Computed values

| compound | symmetry | system | functional | work function [eV] |
|---|---|---|---|---|
| (110)-oriented tetragonal Au₂Pd₂V surface | I4/mmm | d_slab = 5.9 Å | MS-B86bl | 4.76 |
| (110)-oriented tetragonal HfPd₄Zn₅ surface | P4/mmm | d_slab = 8.7 Å | DFT-PBEsol | 4.62 |